Simulation summary

| crystal | space group | case | theory | remark | result |
|---|---|---|---|---|---|
| PtNi3Si4 | Pm | - | r²SCAN+rVV10 | - | formation energy from the elements -0.53 eV atom⁻¹ |
| As1 Nb3 P2 | Cm | Cm order with 50% unlike pairs | PET-OMAD-S (machine-learned potential) | - | G_Hill 88.10 GPa; isotropic Young's modulus in the Voigt–Reuss–Hill (VRH) scheme 225.3 GPa |
| H3 Lu1 O3 | P6_3 | - | PBE | - | theoretical electronic band gap 3.99 eV |
| Ga3P2As | Imm2 | - | HSE06 | - | theoretical lowest direct band-gap energy E_dir 2.388 eV |
| Ge3 N8 Si2 Sn1 | Pm | - | PBEsol | doubtful | direction-averaged hole mass mh (harmonic mean) 1.811 m_e |
| HfZrTaN3 | P-3m1 | - | PBE | - | formation energy from the elements -1.44 eV atom⁻¹ |
| Mg6Zn2Te7Se | Imm2 | -2.25% biaxial strain in the (001) plane | PBEsol | - | a 8.213 angstrom; b 11.09 angstrom; c-axis length 8.688 angstrom; density ρ 5.242 g/cm3; nearest-neighbor distance averaged over all atoms 2.650 angstrom; distance from magnesium to the closest atom in its first coordination shell 2.571 angstrom |
| ordered ZnS0.6Te0.4 | R3m | - | PET-MAD-S 1.6 (machine-learned potential) | - | incompressibility 60 GPa |